Computed values

With DFT (r2SCAN), we obtain for TmCd (space group Pm-3m) (on the lattice of TmZn) (remark: doubtful) a DOS within ~0.2 eV of EF of 3.643 states/eV per atom.
With WC, we obtain for CuPt-type PtAg a DOS within ~0.2 eV of EF of 0.416 states/eV per atom and an average Fermi velocity of 8.159 10⁵ m/s.